Relaxed structures from a DFT study of these cases:
- a regular Si-Si bond with added 2 F near the interface of Si4O5N2 on Si(001)
- a regular Si-Si bond near the interface of Si4O5N2 on Si(001)

They can include metastable forms and reference structures, such as a clean host or a free molecule. Learned potentials proposed many of the starting structures, and made any amorphous part.

A periodic cell (F2H6N22O54Si154, charge +1, net moment 1 μB), relaxed in r2SCAN:
238
Lattice="11.5491 0 0 0 11.5491 0 -0.5436 -0.5228 28.8671" pbc="T T T"
O 10.929 7.248 0.184
Si 9.289 3.744 0.324
O 0.379 11.322 0.33
O 3.291 11.297 0.332
F 6.623 3.641 0.372
Si 10.281 11.364 0.519
Si 2.324 3.538 0.599
Si 4.933 11.222 0.616
O 5.143 5.975 0.716
Si 4.568 7.489 0.675
Si 9.468 7.408 0.994
Si 2.263 7.575 1.013
Si 5.191 3.381 1.07
Si 1.836 11.332 1.126
Si 9.507 1.764 1.756
O 5.55 8.074 1.84
Si 1.753 5.501 1.99
Si 9.533 9.532 1.977
Si 5.494 1.416 2.143
Si 9.24 5.413 2.095
Si 1.838 1.834 2.202
Si 5.341 5.325 2.26
Si 5.514 9.652 2.312
Si 1.799 9.399 2.391
Si 7.578 1.696 3.27
Si 11.299 5.495 3.328
Si 11.325 1.861 3.352
Si 7.601 9.635 3.407
Si 7.363 5.59 3.455
Si 11.316 9.434 3.52
Si 3.682 1.728 3.618
Si 3.494 5.611 3.601
Si 3.659 9.564 3.754
Si 7.484 7.598 4.727
Si 7.579 -0.081 4.833
Si 7.476 3.626 4.751
Si 11.342 3.687 4.83
Si 11.31 7.443 4.771
Si 11.344 11.446 4.762
Si 3.66 3.683 4.933
Si 3.635 7.545 4.943
Si 3.624 11.453 5.055
Si 9.392 7.52 6.141
Si 1.639 -0.114 6.246
Si 1.701 3.668 6.233
Si 5.616 3.661 6.222
Si 9.398 3.68 6.164
Si 1.661 7.527 6.204
Si 5.615 7.542 6.197
Si 5.643 11.419 6.224
Si 9.472 11.435 6.197
Si 9.404 5.612 7.541
Si 1.669 9.474 7.541
Si 9.438 9.468 7.513
Si 1.695 1.772 7.619
Si 5.604 1.757 7.602
Si 9.442 1.781 7.58
Si 1.716 5.612 7.582
Si 5.625 5.612 7.562
Si 5.598 9.473 7.557
Si 3.655 1.742 8.924
Si 7.52 1.749 8.947
Si 3.674 5.621 8.918
Si 11.332 5.62 8.935
Si 3.623 9.483 8.867
Si 7.524 9.482 8.909
Si 11.333 9.485 8.923
Si 11.344 1.768 8.973
Si 7.518 5.619 8.95
Si -0.189 -0.167 10.329
Si 3.642 -0.181 10.286
Si 7.512 -0.17 10.323
Si -0.187 3.687 10.304
Si 3.668 3.667 10.264
Si 7.51 3.673 10.279
Si -0.184 7.576 10.278
Si 3.644 7.585 10.254
Si 7.521 7.572 10.279
Si 1.76 3.65 11.646
Si 9.424 3.635 11.626
Si 5.585 3.676 11.633
Si 9.451 7.598 11.633
Si 5.572 7.651 11.61
Si 1.752 -0.182 11.698
Si 5.552 -0.172 11.665
Si 9.44 -0.164 11.693
Si 1.737 7.552 11.663
Si 9.475 5.606 12.847
Si 5.527 5.687 12.85
Si 5.556 1.749 13.021
Si 1.752 5.58 12.968
Si 1.743 1.745 13.066
Si 9.437 1.751 13.063
Si 1.798 9.451 13.091
Si 5.609 9.511 13.115
Si 9.442 9.484 13.082
Si 7.508 5.768 14.051
Si -0.217 5.429 14.258
Si 3.689 5.666 14.322
Si 7.476 1.713 14.393
Si 3.67 1.8 14.448
Si -0.16 9.411 14.413
Si -0.187 1.697 14.451
Si 3.71 9.448 14.539
Si 7.551 9.613 14.525
Si 7.326 3.85 15.292
Si -0.121 7.352 15.537
Si 7.53 7.537 15.602
Si -0.18 -0.245 15.823
Si 3.737 -0.113 15.829
Si -0.259 3.602 15.841
Si 3.613 3.796 15.755
Si 3.737 7.464 15.889
Si 7.626 -0.027 16.067
Si 9.069 3.845 16.758
Si 5.626 4.433 16.813
Si 9.492 7.067 16.791
Si 1.685 6.87 16.947
Si 1.751 0.155 17.046
Si 5.786 6.786 16.97
H 1.729 1.654 17.053
Si 1.708 4.356 17.084
Si 5.586 -0.057 17.325
N 9.297 5.411 17.424
Si 9.692 -0.048 17.502
O 8.306 2.74 17.776
O 1.371 7.837 18.243
O 5.372 10.09 18.213
N 5.66 1.326 18.439
O 6.049 3.937 18.354
N 9.789 7.614 18.424
O 6.301 6.946 18.523
O 9.493 10.214 18.469
O 10.247 1.111 18.556
Si 6.909 2.581 18.618
O 1.994 3.681 18.559
Si 9.72 5.986 18.962
Si 1.856 -0.077 19.386
Si 9.403 8.916 19.434
O 11.155 5.423 19.467
N 3.574 -0.126 19.623
O 3.428 8.644 19.566
Si 4.441 9.916 19.562
Si 1.819 8.355 19.705
Si 4.554 1.297 19.809
Si 7.158 7.036 19.904
N 1.058 1.464 19.97
Si 1.941 3.013 20.045
N 7.814 8.643 20.017
Si 10.879 1.307 20.063
O 7.42 2.306 20.117
N 8.511 5.901 20.142
N 1.201 9.969 20.082
N 3.502 2.5 20.587
O 1.378 7.077 20.69
O 7.575 -0.318 20.788
Si 0.468 5.675 20.828
O 10.385 9.001 20.776
O 5.429 9.681 20.819
O 10.61 -0.03 20.921
O 10.173 2.484 20.933
O 1.349 4.271 20.983
H 6.165 6.807 20.953
Si 7.035 9.73 21.069
Si 7.071 1.165 21.241
Si -0.095 10.174 21.203
N 5.389 1.132 21.354
Si 9.044 5.624 21.752
N 10.784 5.835 22.049
H 2.922 0.499 22.102
Si 3.906 1.585 22.092
Si 9.268 2.653 22.299
O 8.642 4.139 22.251
O 8.022 1.62 22.462
O 8.14 6.69 22.571
O 7.354 9.271 22.603
O 0.532 10.362 22.697
Si 7.27 7.819 23.319
O 5.677 7.442 23.36
O 10.174 2.433 23.612
O 3.985 2.011 23.666
H 1.318 4.668 23.74
Si 11.016 6.106 23.741
O 10.872 7.691 24.108
Si 1.012 10.886 24.183
H 7.108 4.412 24.347
N 0.911 5.38 24.331
O 3.245 8.127 24.308
O 2.521 -0.079 24.38
O 9.687 5.506 24.474
O 0.086 0.567 24.66
Si 4.719 7.535 24.657
Si 3.612 0.998 24.926
N 7.883 7.764 24.92
Si 10.495 1.655 24.986
N 7.109 5.053 25.127
N 0.894 9.481 25.149
Si 8.434 6.105 25.311
O 4.91 0.164 25.416
F 7.155 2.386 25.413
O 4.581 6.06 25.36
Si 10.94 8.719 25.368
O 9.803 9.86 25.449
Si 2.216 8.492 25.532
O 9.263 0.858 25.659
N 5.399 8.592 25.829
Si 1.435 5.507 25.978
Si 7.08 8.814 26.034
N 7.28 10.531 26.037
O 10.95 2.774 26.053
Si 5.742 5.212 26.131
O 3.131 1.923 26.168
O 1.853 7.052 26.186
Si 8.916 10.958 26.26
O 2.596 4.464 26.451
Si 5.893 -0.183 26.672
N 5.22 3.662 26.672
O 2.975 9.334 26.673
O 10.927 7.893 26.757
Si 6.637 2.665 26.89
N 8.91 6.136 26.946
Si 3.558 3.259 27.014
N 0.081 5.24 27.03
Si 4.459 9.01 27.188
O 6.261 1.191 27.447
Si -0.279 3.598 27.391
O 6.308 6.026 27.432
Si 10.506 6.48 27.441
O 7.479 8.366 27.55
O 7.903 3.194 27.768
Si 7.654 6.784 27.938
N 5.101 10.428 27.912
O 9.213 10.935 27.858
O 0.956 2.813 28.079
O 4.364 7.771 28.202
H 1.221 7.329 28.523
O 10.207 3.59 28.599
N 3.387 2.975 28.755

A periodic cell (F2H6N22O54Si154, charge +2), relaxed in HSE06:
238
Lattice="11.5491 0 0 0 11.5491 0 -0.5436 -0.5228 28.8671" pbc="T T T"
O 10.973 7.203 0.15
Si 9.3 3.695 0.311
O 0.381 11.321 0.348
O 3.307 11.317 0.36
F 6.661 3.955 0.493
Si 10.284 11.362 0.53
Si 2.293 3.518 0.572
Si 4.433 7.311 0.629
Si 4.936 11.327 0.63
Si 5.123 3.881 0.866
O 5.094 5.692 1.025
Si 9.524 7.389 0.973
Si 2.147 7.498 0.971
Si 1.837 11.331 1.137
Si 9.513 1.761 1.759
Si 1.781 5.45 2.019
O 5.409 7.781 1.957
Si 9.571 9.508 1.959
Si 5.429 1.784 2.108
Si 9.332 5.4 2.071
Si 1.838 1.834 2.195
Si 1.821 9.372 2.354
Si 5.513 9.58 2.373
Si 5.52 6.153 2.685
Si 7.553 1.773 3.236
Si 11.325 1.872 3.352
Si 11.34 5.489 3.381
Si 7.636 9.57 3.396
Si 11.344 9.416 3.518
Si 3.662 1.788 3.632
Si 7.585 5.633 3.584
Si 3.501 5.632 3.697
Si 3.649 9.511 3.774
Si 11.358 11.449 4.734
Si 7.535 -0.068 4.758
Si 7.493 3.624 4.798
Si 11.331 7.452 4.795
Si 7.559 7.639 4.844
Si 11.357 3.674 4.853
Si 3.644 -0.087 5.01
Si 3.676 3.69 4.992
Si 3.609 7.56 5.056
Si 9.456 -0.105 6.14
Si 1.655 -0.104 6.218
Si 9.42 3.691 6.195
Si 5.632 7.545 6.248
Si 9.46 7.542 6.227
Si 5.645 11.418 6.207
Si 1.702 3.687 6.267
Si 5.635 3.674 6.262
Si 1.631 7.541 6.282
Si 9.45 9.518 7.53
Si 5.615 1.747 7.604
Si 1.71 1.768 7.614
Si 9.443 1.768 7.568
Si 1.713 5.616 7.629
Si 5.639 5.617 7.604
Si 9.421 5.614 7.583
Si 1.669 9.514 7.559
Si 5.606 9.495 7.574
Si 3.665 1.741 8.926
Si 7.531 1.744 8.949
Si 3.679 5.626 8.946
Si 3.627 9.497 8.877
Si 7.535 9.496 8.921
Si 11.341 9.522 8.944
Si 11.351 1.763 8.965
Si 7.532 5.623 8.982
Si 11.338 5.622 8.978
Si 3.647 -0.173 10.296
Si 7.518 -0.163 10.338
Si -0.185 3.675 10.315
Si 3.676 3.662 10.272
Si 7.517 3.665 10.287
Si -0.185 7.599 10.287
Si 3.646 7.599 10.265
Si 7.528 7.587 10.292
Si -0.184 -0.147 10.353
Si 1.765 3.645 11.648
Si 9.428 3.63 11.633
Si 5.591 3.671 11.635
Si 9.456 7.61 11.643
Si 5.574 7.662 11.613
Si 1.76 -0.171 11.71
Si 5.556 -0.168 11.672
Si 9.443 -0.154 11.708
Si 1.737 7.562 11.666
Si 9.478 5.609 12.843
Si 5.53 5.689 12.839
Si 5.557 1.749 13.026
Si 1.75 5.582 12.963
Si 1.746 1.752 13.078
Si 9.435 1.757 13.078
Si 1.798 9.458 13.095
Si 5.61 9.517 13.121
Si 9.441 9.491 13.092
Si 7.507 5.771 14.034
Si -0.216 5.431 14.249
Si 3.692 5.664 14.304
Si 7.472 1.714 14.392
Si 3.674 1.803 14.449
Si -0.158 9.414 14.412
Si -0.186 1.703 14.452
Si 3.709 9.448 14.535
Si 7.549 9.619 14.526
Si 7.323 3.856 15.277
Si -0.127 7.352 15.531
Si 7.524 7.534 15.587
Si 3.611 3.803 15.744
Si -0.186 -0.24 15.817
Si 3.732 -0.112 15.822
Si -0.265 3.611 15.836
Si 3.737 7.456 15.869
Si 7.619 -0.022 16.065
Si 9.062 3.848 16.741
Si 5.623 4.438 16.793
Si 9.48 7.062 16.77
Si 1.69 6.864 16.924
Si 1.746 0.176 17.027
H 1.728 1.675 17.018
Si 5.781 6.785 16.951
Si 1.705 4.361 17.065
Si 5.576 -0.052 17.316
N 9.282 5.413 17.411
Si 9.681 -0.049 17.486
O 8.294 2.737 17.752
O 1.393 7.831 18.223
O 5.365 10.104 18.214
O 6.04 3.936 18.331
N 5.646 1.336 18.42
N 9.761 7.616 18.404
O 9.472 10.213 18.448
O 1.987 3.693 18.544
O 6.284 6.961 18.507
O 10.239 1.094 18.553
Si 6.9 2.584 18.592
Si 9.697 5.993 18.943
Si 1.85 -0.066 19.362
O 11.131 5.433 19.448
Si 9.388 8.921 19.411
N 3.564 -0.115 19.612
O 3.428 8.655 19.57
Si 4.434 9.93 19.557
Si 1.823 8.359 19.681
Si 4.543 1.309 19.783
N 1.053 1.473 19.949
Si 7.14 7.051 19.882
Si 10.879 1.298 20.049
Si 1.929 3.023 20.024
N 7.804 8.65 20.013
O 7.409 2.302 20.092
N 8.486 5.913 20.128
N 1.2 9.974 20.056
N 3.488 2.506 20.574
O 1.367 7.086 20.668
O 10.379 9.007 20.744
O 7.567 -0.317 20.805
Si 0.455 5.69 20.793
O 5.42 9.694 20.817
O 10.637 -0.027 20.933
O 10.16 2.47 20.916
H 6.155 6.826 20.943
O 1.33 4.284 20.962
Si 7.023 9.733 21.061
Si 7.053 1.171 21.217
Si -0.091 10.161 21.176
N 5.375 1.139 21.326
Si 9.025 5.627 21.724
N 10.76 5.867 22.009
H 2.898 0.504 22.085
Si 3.893 1.58 22.06
O 8.659 4.14 22.24
Si 9.256 2.643 22.27
O 7.991 1.64 22.443
O 8.116 6.665 22.586
O 7.335 9.258 22.597
O 0.533 10.291 22.687
Si 7.258 7.813 23.309
O 5.666 7.441 23.395
O 10.157 2.39 23.584
H 1.299 4.71 23.63
O 4.002 1.963 23.652
Si 10.994 6.137 23.685
O 10.862 7.712 24.089
N 0.885 5.394 24.249
Si 1.016 10.836 24.152
H 7.088 4.434 24.322
O 2.524 -0.129 24.354
O 3.264 8.135 24.366
O 9.694 5.524 24.459
O 0.083 0.513 24.621
Si 4.729 7.529 24.696
Si 3.621 0.938 24.882
Si 10.495 1.603 24.939
N 7.869 7.755 24.921
N 7.126 5.029 25.137
N 0.916 9.46 25.177
Si 8.439 6.106 25.286
O 4.893 0.087 25.417
F 7.141 2.336 25.401
O 4.606 6.058 25.409
Si 10.952 8.703 25.368
O 9.803 9.825 25.493
O 9.268 0.821 25.643
Si 2.216 8.452 25.577
Si 1.398 5.469 25.881
N 5.401 8.56 25.9
O 10.969 2.714 26.008
O 3.147 1.864 26.136
Si 5.772 5.195 26.14
Si 7.089 8.791 26.054
N 7.28 10.506 26.075
O 1.844 6.99 26.165
O 2.569 4.408 26.272
Si 8.923 10.939 26.275
Si 5.871 -0.228 26.678
N 5.216 3.646 26.663
O 10.95 7.846 26.737
O 2.964 9.174 26.814
Si 6.619 2.617 26.862
Si 3.53 3.251 26.879
N 8.916 6.112 26.925
N 0.079 5.188 26.971
Si -0.293 3.553 27.334
Si 4.48 8.947 27.27
O 6.183 1.172 27.444
Si 10.519 6.434 27.401
O 6.324 5.95 27.494
O 7.483 8.321 27.564
O 7.845 3.108 27.802
Si 7.684 6.744 27.935
O 9.213 10.944 27.875
N 5.094 10.397 27.955
O 0.916 2.771 28.072
H 1.233 7.233 28.442
O 4.49 7.708 28.352
O 10.172 3.579 28.52
N 3.333 3.122 28.632

A periodic cell (F2H6N22O54Si154, charge +2), relaxed in HSE06:
238
Lattice="11.5491 0 0 0 11.5491 0 -0.5436 -0.5228 28.8671" pbc="T T T"
O 10.917 7.264 0.153
Si 5.358 2.641 0.37
Si 9.3 3.74 0.399
O 3.292 11.175 0.409
O 0.379 11.273 0.356
Si 4.404 7.396 0.55
Si 2.386 3.488 0.59
Si 10.291 11.37 0.566
O 5.017 5.88 0.71
Si 4.902 11.023 0.749
F 6.406 3.779 0.782
Si 9.477 7.427 0.986
Si 2.147 7.55 0.983
Si 1.819 11.268 1.177
Si 9.546 1.759 1.794
O 5.399 7.783 1.923
Si 1.85 5.455 1.985
Si 9.55 9.525 1.991
Si 9.356 5.437 2.099
Si 5.505 1.276 2.181
Si 1.851 1.798 2.175
Si 5.496 6.014 2.316
Si 1.786 9.347 2.427
Si 5.504 9.452 2.402
Si 7.609 1.659 3.267
Si 11.395 5.478 3.348
Si 11.359 1.853 3.374
Si 7.624 9.546 3.419
Si 7.502 5.59 3.471
Si 3.68 1.735 3.599
Si 3.591 5.599 3.595
Si 11.314 9.402 3.557
Si 3.643 9.494 3.804
Si 7.477 3.597 4.731
Si 11.376 3.675 4.84
Si 11.342 7.418 4.794
Si 7.539 7.565 4.795
Si 7.574 11.419 4.816
Si 11.367 11.433 4.761
Si 3.713 3.674 4.92
Si 3.65 7.496 5.005
Si 3.652 11.444 5.029
Si 9.412 3.67 6.148
Si 1.741 3.668 6.225
Si 5.646 3.651 6.231
Si 1.671 7.504 6.243
Si 5.644 7.52 6.231
Si 9.446 7.491 6.189
Si 1.669 11.427 6.234
Si 5.656 11.4 6.221
Si 9.483 11.411 6.179
Si 1.693 9.475 7.539
Si 9.464 9.463 7.52
Si 5.626 1.739 7.596
Si 1.724 1.766 7.602
Si 9.449 1.764 7.558
Si 1.735 5.591 7.602
Si 5.649 5.593 7.583
Si 9.42 5.58 7.56
Si 5.619 9.465 7.566
Si 3.676 1.735 8.918
Si 7.54 1.74 8.942
Si 11.362 1.762 8.948
Si 3.692 5.611 8.93
Si 11.35 5.598 8.946
Si 3.641 9.479 8.869
Si 7.548 9.476 8.911
Si 11.36 9.486 8.924
Si 7.538 5.604 8.967
Si -0.174 -0.163 10.322
Si 3.658 -0.183 10.282
Si 7.53 -0.174 10.322
Si -0.175 3.667 10.303
Si 3.685 3.655 10.265
Si 7.525 3.657 10.283
Si -0.17 7.572 10.27
Si 3.658 7.584 10.255
Si 7.537 7.57 10.281
Si 1.773 3.643 11.638
Si 9.438 3.628 11.623
Si 5.6 3.668 11.629
Si 9.469 7.601 11.627
Si 5.585 7.654 11.603
Si 1.766 -0.177 11.691
Si 5.567 -0.172 11.658
Si 9.458 -0.159 11.688
Si 1.747 7.551 11.655
Si 9.488 5.607 12.834
Si 5.538 5.685 12.833
Si 5.567 1.746 13.015
Si 1.76 5.578 12.956
Si 1.752 1.748 13.062
Si 9.445 1.753 13.061
Si 1.803 9.455 13.079
Si 5.62 9.515 13.107
Si 9.453 9.488 13.074
Si 7.517 5.775 14.023
Si -0.208 5.438 14.242
Si 3.7 5.666 14.296
Si -0.179 1.711 14.438
Si 7.483 1.72 14.38
Si 3.68 1.807 14.434
Si -0.151 9.42 14.402
Si 3.716 9.453 14.519
Si 7.561 9.623 14.511
Si 7.335 3.863 15.269
Si -0.119 7.359 15.526
Si 7.535 7.54 15.575
Si 3.617 3.806 15.736
Si -0.18 -0.228 15.805
Si 3.738 -0.106 15.809
Si -0.258 3.62 15.826
Si 3.744 7.464 15.856
Si 7.629 -0.015 16.052
Si 9.071 3.864 16.736
Si 5.629 4.451 16.777
Si 9.488 7.07 16.766
Si 5.788 6.799 16.938
Si 1.699 6.875 16.915
Si 1.753 0.196 17.011
H 1.74 1.696 16.999
Si 1.71 4.374 17.052
Si 5.584 -0.039 17.3
N 9.286 5.424 17.42
Si 9.689 -0.025 17.476
O 8.301 2.75 17.743
O 1.408 7.835 18.222
O 5.366 10.124 18.208
O 6.045 3.957 18.319
N 5.654 1.355 18.402
N 9.762 7.635 18.399
O 9.49 10.236 18.44
O 10.239 1.12 18.549
O 1.977 3.724 18.543
O 6.29 6.982 18.497
Si 6.904 2.606 18.577
Si 9.692 6.017 18.95
Si 1.848 -0.037 19.345
Si 9.395 8.944 19.4
O 11.118 5.457 19.474
Si 4.434 9.958 19.55
N 3.563 -0.088 19.6
O 3.431 8.681 19.579
Si 1.826 8.38 19.676
Si 4.545 1.334 19.757
N 1.049 1.5 19.946
Si 7.137 7.091 19.873
Si 10.874 1.327 20.046
Si 1.924 3.053 20.019
N 7.807 8.689 19.999
N 1.199 9.998 20.035
O 7.409 2.344 20.083
N 8.484 5.961 20.141
N 3.489 2.532 20.554
O 1.363 7.116 20.676
O 10.383 9.03 20.738
O 7.581 -0.271 20.785
Si 0.451 5.721 20.811
O 5.427 9.736 20.809
O 10.632 -0.002 20.925
O 10.157 2.494 20.926
H 6.15 6.878 20.936
O 1.328 4.313 20.968
Si 7.031 9.781 21.04
Si 7.056 1.211 21.202
Si -0.088 10.188 21.156
N 5.378 1.163 21.301
Si 9.017 5.68 21.738
Si 3.898 1.604 22.029
N 10.756 5.912 22.037
H 2.898 0.534 22.076
O 8.647 4.188 22.238
Si 9.244 2.691 22.271
O 7.977 1.686 22.441
O 8.095 6.71 22.61
O 7.351 9.323 22.583
O 0.553 10.334 22.661
Si 7.239 7.885 23.301
O 5.637 7.541 23.356
O 4.035 1.994 23.616
O 10.123 2.468 23.606
H 1.321 4.834 23.681
Si 10.972 6.207 23.714
O 10.804 7.789 24.096
Si 1.007 10.897 24.124
H 7.038 4.531 24.299
N 0.87 5.486 24.308
O 3.211 8.216 24.34
O 2.526 -0.08 24.352
O 9.663 5.597 24.48
O 0.077 0.583 24.564
Si 4.694 7.644 24.651
Si 3.575 1.041 24.866
Si 10.521 1.683 24.945
N 7.81 7.841 24.929
N 7.105 5.054 25.163
N 0.854 9.541 25.165
Si 8.398 6.183 25.296
O 4.582 6.167 25.357
Si 10.89 8.787 25.371
O 9.719 9.899 25.516
O 4.838 0.28 25.571
Si 2.169 8.549 25.558
O 9.311 0.916 25.697
F 7.04 2.136 25.685
N 5.367 8.701 25.84
Si 1.368 5.581 25.949
O 3.016 2.047 26.001
O -0.485 2.783 25.991
Si 5.721 5.309 26.122
Si 7.049 8.919 26.063
O 1.818 7.106 26.202
N 7.221 10.683 26.188
Si 8.903 11.049 26.326
O 2.55 4.567 26.447
N 5.143 3.769 26.66
O 10.902 7.925 26.737
O 2.936 9.341 26.735
Si 5.774 -0.119 26.819
Si 3.463 3.315 26.903
N 8.868 6.198 26.931
Si 6.502 2.795 26.999
N 0.027 5.269 26.994
Si 4.43 9.037 27.211
Si -0.284 3.616 27.345
O 6.287 6.069 27.448
Si 10.47 6.515 27.411
O 7.442 8.424 27.563
O 5.79 1.426 27.774
Si 7.638 6.842 27.937
O 9.208 11.02 27.916
O 7.679 3.209 27.991
N 5.063 10.424 28.013
O 0.952 2.908 28.104
O 4.415 7.797 28.248
O 10.103 3.526 28.44
H 1.125 7.327 28.496
N 3.402 2.798 28.599

A periodic cell (F2H6N22O54Si154), relaxed in HSE06:
238
Lattice="11.5491 0 0 0 11.5491 0 -0.5436 -0.5228 28.8671" pbc="T T T"
O 10.928 7.249 0.173
Si 9.295 3.75 0.346
O 0.373 11.341 0.334
O 3.284 11.306 0.329
F 6.599 3.643 0.369
Si 10.28 11.379 0.536
Si 2.32 3.561 0.608
Si 4.921 11.226 0.623
O 5.135 5.995 0.722
Si 4.56 7.506 0.696
Si 9.472 7.419 0.989
Si 2.258 7.588 1.034
Si 5.172 3.396 1.078
Si 1.832 11.348 1.13
Si 9.51 1.776 1.767
O 5.535 8.083 1.864
Si 1.757 5.513 2
Si 9.54 9.543 1.977
Si 5.481 1.428 2.14
Si 9.245 5.43 2.097
Si 1.842 1.847 2.197
Si 5.333 5.339 2.262
Si 5.507 9.667 2.313
Si 1.796 9.423 2.394
Si 7.57 1.71 3.268
Si 11.302 5.512 3.337
Si 11.329 1.876 3.358
Si 7.601 9.646 3.4
Si 7.362 5.605 3.455
Si 11.317 9.444 3.527
Si 3.679 1.746 3.625
Si 3.494 5.635 3.612
Si 3.658 9.587 3.759
Si 7.474 3.639 4.746
Si 7.483 7.613 4.723
Si 7.575 -0.067 4.825
Si 11.342 -0.086 4.756
Si 11.343 3.701 4.83
Si 11.308 7.458 4.774
Si 3.662 3.701 4.931
Si 3.631 7.569 4.944
Si 3.618 -0.073 5.056
Si 9.39 7.532 6.141
Si 1.635 -0.099 6.245
Si 9.471 -0.1 6.19
Si 1.702 3.684 6.232
Si 5.617 3.677 6.221
Si 9.396 3.694 6.161
Si 1.659 7.542 6.207
Si 5.614 7.559 6.195
Si 5.641 11.434 6.219
Si 9.4 5.626 7.539
Si 1.661 9.492 7.537
Si 9.435 9.484 7.508
Si 1.69 1.787 7.614
Si 5.604 1.77 7.596
Si 9.438 1.794 7.574
Si 1.714 5.628 7.58
Si 5.627 5.629 7.558
Si 5.596 9.49 7.552
Si 3.654 1.756 8.916
Si 7.518 1.764 8.943
Si 3.673 5.636 8.914
Si 7.517 5.633 8.949
Si 11.331 5.634 8.931
Si 3.619 9.499 8.859
Si 7.523 9.498 8.904
Si 11.33 9.501 8.92
Si 11.341 1.784 8.969
Si 3.641 7.603 10.247
Si -0.194 -0.151 10.326
Si 3.639 -0.166 10.278
Si 7.511 -0.155 10.319
Si -0.191 3.702 10.3
Si 3.668 3.68 10.257
Si 7.509 3.686 10.275
Si -0.188 7.593 10.273
Si 7.52 7.59 10.275
Si 1.76 3.665 11.635
Si 5.584 3.688 11.624
Si 9.422 3.65 11.621
Si 9.45 7.614 11.628
Si 5.569 7.668 11.6
Si 1.751 -0.166 11.69
Si 5.55 -0.158 11.657
Si 9.438 -0.147 11.691
Si 1.734 7.567 11.654
Si 9.474 5.622 12.84
Si 5.528 5.701 12.836
Si 5.555 1.762 13.012
Si 1.75 5.595 12.96
Si 1.74 1.763 13.058
Si 9.433 1.769 13.059
Si 1.794 9.467 13.082
Si 5.607 9.526 13.108
Si 9.439 9.499 13.079
Si 7.505 5.783 14.032
Si -0.217 5.447 14.246
Si 3.692 5.678 14.303
Si -0.188 1.718 14.438
Si 7.472 1.729 14.382
Si 3.669 1.816 14.434
Si -0.16 9.427 14.403
Si 3.707 9.459 14.527
Si 7.548 9.628 14.517
Si 7.328 3.869 15.278
Si -0.123 7.367 15.53
Si 7.53 7.545 15.586
Si 3.612 3.813 15.738
Si -0.185 -0.224 15.809
Si 3.732 -0.098 15.813
Si -0.264 3.623 15.829
Si 3.742 7.47 15.87
Si 7.62 -0.009 16.058
Si 9.066 3.865 16.743
Si 5.623 4.447 16.791
Si 9.488 7.075 16.773
Si 1.693 6.876 16.924
Si 1.748 0.188 17.023
H 1.73 1.687 17.02
Si 5.79 6.796 16.954
Si 1.707 4.371 17.061
Si 5.576 -0.036 17.31
N 9.298 5.426 17.42
Si 9.685 -0.03 17.483
O 8.296 2.754 17.755
O 1.398 7.837 18.23
O 5.363 10.117 18.205
O 6.038 3.946 18.332
N 5.649 1.346 18.424
N 9.774 7.633 18.406
O 9.487 10.231 18.448
O 10.24 1.118 18.55
O 1.988 3.703 18.543
O 6.308 6.965 18.507
Si 6.901 2.596 18.594
Si 9.716 6.011 18.952
Si 1.854 -0.053 19.361
Si 9.401 8.938 19.414
O 11.147 5.455 19.466
N 3.568 -0.102 19.61
O 3.432 8.669 19.567
Si 4.438 9.944 19.552
Si 1.827 8.371 19.687
Si 4.548 1.32 19.791
N 1.056 1.485 19.948
Si 7.162 7.063 19.887
Si 10.88 1.316 20.049
Si 1.935 3.035 20.025
N 7.814 8.669 20.007
O 7.412 2.317 20.093
N 8.512 5.932 20.138
N 1.206 9.986 20.056
N 3.492 2.517 20.573
O 1.38 7.1 20.678
O 10.392 9.023 20.748
O 7.569 -0.298 20.801
Si 0.467 5.703 20.818
O 5.428 9.71 20.806
O 10.627 -0.019 20.909
O 10.173 2.481 20.933
H 6.167 6.838 20.938
O 1.344 4.296 20.964
Si 7.03 9.749 21.061
Si 7.06 1.189 21.224
Si -0.083 10.185 21.181
N 5.381 1.16 21.333
Si 9.046 5.649 21.744
N 10.785 5.868 22.042
H 2.92 0.509 22.085
Si 3.897 1.6 22.073
O 8.662 4.158 22.23
Si 9.266 2.665 22.291
O 8.003 1.656 22.444
O 8.127 6.702 22.564
O 7.34 9.277 22.591
O 0.546 10.364 22.677
Si 7.256 7.829 23.311
O 5.665 7.456 23.358
O 3.981 2.018 23.648
O 10.152 2.432 23.613
H 1.304 4.685 23.726
Si 11.009 6.128 23.737
O 10.867 7.707 24.115
Si 1.013 10.891 24.166
N 0.898 5.391 24.322
O 3.246 8.132 24.309
O 2.513 -0.055 24.369
H 7.116 4.412 24.361
O 9.673 5.529 24.454
O 0.073 0.564 24.63
Si 4.719 7.545 24.662
Si 3.612 1.015 24.915
N 7.868 7.781 24.91
Si 10.491 1.651 24.982
N 7.106 5.074 25.121
N 0.898 9.489 25.136
Si 8.427 6.128 25.3
O 4.903 0.173 25.407
F 7.168 2.421 25.448
O 4.588 6.073 25.361
Si 10.944 8.729 25.377
Si 2.214 8.493 25.529
O 9.799 9.857 25.478
O 9.269 0.851 25.661
N 5.392 8.604 25.833
O 10.963 2.762 26.049
Si 1.426 5.509 25.968
Si 7.072 8.828 26.033
N 7.273 10.542 26.042
Si 5.747 5.226 26.133
O 3.142 1.945 26.154
O 1.847 7.052 26.169
Si 8.912 10.961 26.28
O 2.59 4.47 26.432
Si 5.878 -0.176 26.671
N 5.218 3.681 26.678
O 2.969 9.323 26.674
O 10.949 7.895 26.756
Si 6.629 2.68 26.92
N 8.915 6.163 26.928
Si 3.553 3.276 27.018
N 0.071 5.239 27.014
Si 4.454 9.017 27.198
O 6.242 1.199 27.44
Si -0.282 3.597 27.387
O 6.319 6.041 27.427
Si 10.509 6.486 27.435
O 7.479 8.377 27.541
O 7.889 3.197 27.802
Si 7.664 6.8 27.93
N 5.087 10.44 27.91
O 9.202 10.948 27.875
O 0.954 2.832 28.086
O 4.367 7.791 28.224
H 1.226 7.318 28.536
O 10.197 3.593 28.581
N 3.377 3 28.75
